First-principles data

[BLYP] tetragonal Y4RuCo [#97]: electronic density of states near the Fermi level (within about 0.4 eV) = 1.091 states/eV per atom